Calculated properties

a-InGaZnO4 (6.9 OH/nm²), reaction OH* + AcOH → OAc* + H2O (surface group's replacement), periodic cell with a 1.16 nm² cross section by RPBE//r2SCAN+rVV10 (remark: not checked against measurements; one patch of a glass that a learned potential made) => reactant adsorption energy (negative if bound) -0.09 eV, net energy change from isolated reactants to isolated products -0.27 eV, reaction energy from separated reactants to separated products at the most favorable site found -0.13 eV, energy of reaction with all products still adsorbed, relative to the isolated reactants -0.03 eV, desorption energy E_des of the gaseous product -0.24 eV
a-SiO2 slab carrying 1.4 free OH per nm² of surface, etch step (*O)SiF3 + HCl(g) → *OH + SiClF3(g) (HCl breaking the last Si-O back bond; once the site has reacted with 2 HF), Si site with initial Si-F bond lengths of 1.56, 1.57 and 1.58 Å and Si-O of 1.59 Å, cleavage of the 1.59 Å bond, 1.45 nm² surface cell by HSE06-D3(BJ)//r2SCAN+rVV10 with a CCSD(T) cluster correction (remark: not checked against measurements; one patch of a glass that a learned potential made; one site of one small amorphous model; the surface is metastable, as it has a lower form) => reactant adsorption energy (negative if bound) -0.22 eV, net energy change from isolated reactants to isolated products 0.69 eV, reaction energy ΔEr (free reactants to adsorbed products, desorption excluded) 0.25 eV, desorption energy of the gas-phase product 0.43 eV
H-terminated Si(110) (one H per surface Si atom), etch step H2O2(g) → H2O (near the surface, with no covalent bond to it) + O (on the site's own Si and its neighbour Si), with the surface's Si-Si (the named bond) parted (the first reaction of H2O2 near the Si-Si chain bond of (*Si)(*SiH)2Si(OH)), periodic slab with a lateral area of 1.25 nm² by RPBE//r2SCAN+rVV10 (remark: not checked against measurements) => reactant adsorption energy (negative if bound) -0.04 eV, energy change on forming the product from the separated reactants -4.21 eV
α-Al2O3(0001), hydroxylated, 15.3 bridging OH groups/nm², reaction O-H* + Mn(EtCp)2 → O-Mn(EtCp)* + EtCpH (first ligand exchange), 1.37 nm² slab cell by ωB97M-V//r2SCAN+rVV10 (remark: not checked against measurements; the gas's spin state is unsure) => adsorption energy before reaction (negative if bound) -1.50 eV, E(separated products) − E(separated reactants) -0.83 eV, reaction energy at the most stable site found, from separated reactants to separated products -0.97 eV, E(adsorbed products) − E(separated reactants), before desorption -1.64 eV
uncovered (10-10) face of ZnO in the wurtzite structure, reaction AlMe3 → AlMe2* + Me* (dissociative adsorption), 1.34 nm² slab cell by HSE06-D3(BJ)//r2SCAN+rVV10 (remark: not checked against measurements) => adsorption energy before reaction (negative if bound) -2.57 eV, E(product) − E(separated reactants) -1.10 eV, reaction energy ΔE, separated reactants → product, at the most favorable site found -2.84 eV
rutile SnO2(110), hydroxylated with 4.7 terminal OH/nm² and 4.7 bridging OH/nm², reaction O-H* + Sn(dmamp)2 → O-Sn(dmamp)* + Hdmamp (first ligand exchange; dmamp = 1-dimethylamino-2-methyl-2-propoxo), 1.29 nm² slab cell by r2SCAN+rVV10 (remark: not checked against measurements; sensitive to the slab's thickness) => adsorption energy before reaction (negative if bound) -1.31 eV, E(separated products) − E(separated reactants) -0.81 eV, reaction energy at the most stable site found, from separated reactants to separated products -1.00 eV, E(adsorbed products) − E(separated reactants), before desorption -0.85 eV, E_des of the gaseous product 0.03 eV
Ru(10-10) at zero adsorbate coverage, etch step HF(g) → F (on 1 Ru) + H (on 3 Ru) (HF breaking its H-F bond), lateral cell area of 0.92 nm² by rev-vdW-DF2//r2SCAN+rVV10 (remark: not checked against measurements; its electronic state is in doubt; r2SCAN+rVV10's magnetism here may be an artefact) => adsorption energy before reaction (negative if bound) -0.35 eV, energy of the product relative to the separated reactants -1.00 eV
amorphous Si2N2O with NH2, OH and NH surface densities of 1.7, 3.4 and 3.4 nm⁻², respectively, etch step (*NH)(*O)Si(OH)2 + H2O(g) → (*O)Si(OH)3 + *NH2 (H2O breaking the Si-N back bond, with a neighbouring group of the surface as the proton's relay; once the site has reacted with 1 H2O), Si site with initial Si-O bond lengths of 1.62, 1.63 and 1.66 Å and Si-N of 1.71 Å, cleavage of the 1.71 Å bond, 1.18 nm² surface cell by rev-vdW-DF2//r2SCAN+rVV10 (remark: not checked against measurements; one patch of a glass that a learned potential made; one site of one small amorphous model; the surface is metastable, as it has a lower form) => reactant adsorption energy (negative if bound) -0.73 eV, ΔE_rxn (separated reactants → product, best site found) 0.74 eV
amorphous Ta2O5 with 4.7 OH per nm², reaction O-Zr(C5H5)(NMe2)2* + H2O → O-Zr(C5H5)(NMe2)(OH)* + HNMe2 (co-reactant's ligand exchange; following O-H* + ZrCp(NMe2)3 → O-Zr(C5H5)(NMe2)2* + HNMe2; the grafted Zr is bonded to one O of the surface; one surface proton has also moved), 1.27 nm² cell by r2SCAN+rVV10 (remark: not checked against measurements; one patch of a glass that a learned potential made; the starting surface has a lower form) => adsorption energy before reaction (negative if bound) -1.04 eV, reaction energy at the most stable site found, from separated reactants to separated products -0.53 eV
Cl-covered Ge(001)-2×1, reaction Ge2H6(g) + Cl* → GeH3* + GeH3Cl(g) (exchange with a surface group; the two bonds swap partners) at a surface Ge atom, 2.56 nm² cell by HSE06-D3(BJ)//r2SCAN+rVV10 (remark: not checked against measurements) => adsorption energy before reaction (negative if bound) -0.32 eV, E(separated products) − E(separated reactants) -0.44 eV, E(adsorbed products) − E(separated reactants), before desorption -0.68 eV, E_des of the gaseous product 0.24 eV
clean (2×2)-reconstructed InN(000-1) with indium adatoms, reaction GaCl3(g) → GaCl2* + Cl* (dissociative adsorption; GaCl2 goes to the In adatom and Cl to the N rest atom) at an adatom and the nearest rest atom (bare In and bare N), 1.30 nm² slab cell by r2SCAN+rVV10 (remark: not checked against measurements) => adsorption energy before reaction (negative if bound) -4.32 eV, E(product) − E(separated reactants) -1.05 eV
(110) surface of diamond covered with hydrogen except at the reaction site, reaction C2H4(g) → C2H4* (addition to dangling bonds; one C atom bonds to the bare site) at a bare C atom, H on an adjacent C, 1.07 nm² surface cell by HSE06-D3(BJ)//r2SCAN+rVV10 (remark: not checked against measurements) => adsorption energy before reaction (negative if bound) -0.23 eV, E(product) − E(separated reactants) -0.13 eV
otherwise H-covered 3C-SiC(001)-2×1, reaction SiCl2(g) + CH3* → CH2(SiHCl2)* (insertion in a surface bond) at a surface Si atom, a neighbouring Si bears H, 1.52 nm² cell by ωB97M-V//r2SCAN+rVV10 (remark: not checked against measurements) => adsorption energy before reaction (negative if bound) -0.43 eV, E(product) − E(separated reactants) -1.79 eV
bare NiO(100), ligand transfer O* + SF4 → O-SF3* + F*, which hands F to a top Ni atom (originally bonded to 5 O), 1.38 nm² cell by r2SCAN+rVV10 (remark: not checked against measurements) => adsorption energy before reaction (negative if bound) -1.16 eV, energy of the product relative to the separated reactants -0.83 eV
β-Si3N4(0001) with 6.0 NH2 and 6.0 NH per nm², reaction N-SiH2(NEt2)* + NH2 → N-SiH2(NH2)* + NEt2 (ligand's substitution by a radical; following N-H* + SiH2(NEt2)2 → N-SiH2(NEt2)* + HNEt2; the grafted Si is bonded to one NH of the surface), 1.50 nm² cell by r2SCAN+rVV10 (remark: not checked against measurements; the surface has already gained unpaired spins) => adsorption energy before reaction (negative if bound) -0.56 eV
bare bixbyite In2O3(111), ligand transfer O* + TaF5 → O-TaF4* + F*, which hands F to a top In atom (originally bonded to 5 O), 1.78 nm² cell by r2SCAN+rVV10 (remark: not checked against measurements) => adsorption energy before reaction (negative if bound) -2.88 eV
(10-14) NiCl2 surface, ligand transfer Cl* + CH3COOH → CH3COO* + HCl, which hands CH3COO to a top Ni atom (originally bonded to 5 Cl), lateral cell area of 1.44 nm² by r2SCAN+rVV10 (remark: not checked against measurements) => adsorption energy before reaction (negative if bound) -1.07 eV, energy of reaction between the separated reactants and the separated products 0.25 eV, energy of the adsorbed products relative to the separated reactants, before desorption 0.07 eV, desorption energy (E_des) of the gas-phase product 0.18 eV
clean In0.5Ga0.5As(110), etch step CH3F(g) → CH3 (on 1 As) + F (on 1 Ga) (CH3F breaking its C-F bond), periodic slab with a lateral area of 1.46 nm² by RPBE//r2SCAN+rVV10 (remark: not checked against measurements; the alloy is an ordered stand-in) => reactant adsorption energy (negative if bound) 0.00 eV, energy change on forming the product from the separated reactants -0.91 eV
bare m-WO3(001), reaction ZnEt2 → ZnEt* + Et* (dissociative adsorption), 1.08 nm² slab cell by HSE06-D3(BJ)//r2SCAN+rVV10 (remark: not checked against measurements; crowded by its periodic images) => adsorption energy before reaction (negative if bound) -1.05 eV
HfF4(100), ligand transfer F* + GaCl3 → Cl* + GaFCl2, which hands Cl to a top Hf atom (originally bonded to 6 F), 1.52 nm² cell by ωB97M-V//r2SCAN+rVV10 (remark: not checked against measurements) => adsorption energy before reaction (negative if bound) -1.36 eV, energy of reaction between the separated reactants and the separated products 0.59 eV, energy of the adsorbed products relative to the separated reactants, before desorption -1.00 eV, desorption energy (E_des) of the gas-phase product 1.59 eV
otherwise hydrogen-covered GaN(0001) surface, reaction B(C2H5)3(g) + NH2* → NH(B(C2H5)2)* + C2H6(g) (exchange with a surface group; the two bonds swap partners) at a surface Ga atom, θ(H) = 3/4, H adsorbed on a neighbouring Ga atom, in-plane cell area 1.05 nm² by HSE06-D3(BJ)//r2SCAN+rVV10 (remark: not checked against measurements; the surface rearranged as it relaxed) => adsorption energy before reaction (negative if bound) -1.30 eV, E(separated products) − E(separated reactants) -1.06 eV, E(adsorbed products) − E(separated reactants), before desorption -1.65 eV, E_des of the gaseous product 0.59 eV
pristine MgO(100) surface, ligand transfer O* + SOF2 → O-SOF* + F*, which hands F to a top Mg atom (originally bonded to 5 O), lateral cell area of 1.41 nm² by RPBE//r2SCAN+rVV10 (remark: not checked against measurements) => adsorption energy before reaction (negative if bound) -0.74 eV, ΔE_rxn (separated reactants → product, most favourable site found) -0.26 eV
adsorbate-free AlN(11-20), reaction SiH2Cl2(g) → SiH2Cl* + Cl* (dissociative adsorption; SiH2Cl goes to the N atom and Cl to the Al atom) at two bonded surface atoms (bare Al and bare N), periodic cell with a 1.07 nm² cross section by rev-vdW-DF2//r2SCAN+rVV10 (remark: not checked against measurements) => reactant adsorption energy (negative if bound) -2.41 eV, E(product) − E(separated reactants) -2.78 eV
clean (001) surface of germanium with 2×1 periodicity, reaction SnH4(g) → SnH3* + H* (dissociative adsorption; SnH3 goes to the Sn atom and H to the Ge atom) at the two atoms of one dimer (bare Ge and bare Sn), 2.56 nm² slab cell by RPBE//r2SCAN+rVV10 (remark: not checked against measurements) => adsorption energy before reaction (negative if bound) 0.03 eV, reaction energy ΔE, separated reactants → product, at the most favorable site found -0.93 eV
pristine rutile TiO2(110), ligand transfer O* + MoF6 → O-MoF5* + F*, which hands F to a top Ti atom (originally bonded to 5 O), lateral cell area of 1.15 nm² by r2SCAN+rVV10 (remark: not checked against measurements; its electronic state is in doubt; sensitive to the slab's thickness) => adsorption energy before reaction (negative if bound) -0.83 eV
GaF3(01-12) with one added GaF3 unit, ligand transfer F* + SiCl4 → Cl* + SiFCl3, which hands Cl to the added Ga atom (originally bonded to 6 F), 2.01 nm² cell by rev-vdW-DF2//r2SCAN+rVV10 (remark: not checked against measurements) => adsorption energy before reaction (negative if bound) -0.52 eV, energy of the adsorbed products relative to the separated reactants, before desorption -0.13 eV, overall reaction energy for the lowest-energy surface structure found, separated reactants to separated products -0.82 eV
In0.5Ga0.5P(001)-(2×2):H, reaction Zn(C2H5)2(g) + H* → ZnC2H5* + C2H6(g) (exchange with a surface group; the molecule's C atom bonds to the surface group's H atom, and the rest of the molecule stays on the surface) at a surface P atom, all dimers bearing one H, surface cell of 1.28 nm² by rev-vdW-DF2//r2SCAN+rVV10 (remark: not checked against measurements; one random arrangement of the alloy) => reactant adsorption energy (negative if bound) -0.63 eV, net energy change from isolated reactants to isolated products -1.10 eV, energy of reaction with all products still adsorbed, relative to the isolated reactants -1.31 eV, desorption energy E_des of the gaseous product 0.21 eV
ZnF2(110) with one added ZnF2 unit, ligand transfer F* + HCl → Cl* + HF, which hands Cl to the added Zn atom (originally bonded to 5 F), lateral cell area of 1.65 nm² by HSE06-D3(BJ)//r2SCAN+rVV10 (remark: not checked against measurements) => adsorption energy before reaction (negative if bound) -0.61 eV, energy of the adsorbed products relative to the separated reactants, before desorption -0.98 eV, overall reaction energy for the lowest-energy surface structure found, separated reactants to separated products -0.53 eV
fluorinated monoclinic ZrO2(-111) surface at a F coverage of 18.0 nm⁻², ligand transfer F* + CCl4 → Cl* + CFCl3, which hands Cl to a top Zr atom (originally bonded to 5 F and 3 O), lateral cell area of 1.33 nm² by rev-vdW-DF2//r2SCAN+rVV10 (remark: not checked against measurements; the starting site has a lower form; the surface is metastable, as it has a lower form) => adsorption energy before reaction (negative if bound) -0.35 eV, energy of the adsorbed products relative to the separated reactants, before desorption 0.62 eV, overall reaction energy for the lowest-energy surface structure found, separated reactants to separated products 0.23 eV
hydroxylated HfO2 (monoclinic) (-111), 2.3 terminal + 2.3 bridging OH/nm^2, reaction O-ZnEt* + H2O → O-Zn(OH)* + C2H6 (co-reactant's ligand exchange; following O-H* + ZnEt2 → O-ZnEt* + C2H6; the grafted Zn is bonded to one O and one OH of the surface), 1.31 nm² slab cell by ωB97M-V//r2SCAN+rVV10 (remark: not checked against measurements) => adsorption energy before reaction (negative if bound) -1.33 eV, E(separated products) − E(separated reactants) -1.13 eV, E(adsorbed products) − E(separated reactants), before desorption -1.55 eV, E_des of the gaseous product 0.42 eV
otherwise clean GaN(10-10), with one Sc atom in the nearest like top site that isn't bonded to the site, reaction NH3(g) + CH3* → NH2* + CH4(g) (exchange with a surface group; the molecule's H atom bonds to the surface group's C atom, and the rest of the molecule stays on the surface) at a surface Ga atom, a neighbouring N bears H, 1.32 nm² cell by rev-vdW-DF2//r2SCAN+rVV10 (remark: not checked against measurements) => adsorption energy before reaction (negative if bound) -1.46 eV, E(separated products) − E(separated reactants) -1.10 eV, E(adsorbed products) − E(separated reactants), before desorption -1.40 eV, E_des of the gaseous product 0.30 eV
(100) LiF surface, ligand transfer F* + AlCl3 → Cl* + AlFCl2, which hands Cl to a top Li atom (originally bonded to 5 F), lateral cell area of 1.18 nm² by rev-vdW-DF2//r2SCAN+rVV10 (remark: not checked against measurements) => adsorption energy before reaction (negative if bound) -1.60 eV, energy of reaction between the separated reactants and the separated products 0.12 eV, energy of the adsorbed products relative to the separated reactants, before desorption -1.38 eV, desorption energy (E_des) of the gas-phase product 1.50 eV